At the r2SCAN meta-GGA level, W on Hf's site next to a vacancy of Hf in monoclinic HfO2 (P21/c) (net spin 0 μB at charge 0 and 1 μB at charge -1) (remark: one charge is never the lowest (negative U); such energies were too low in their lab check) shows a vertical photoluminescence energy for electron capture at charge 0 of 0.70 eV.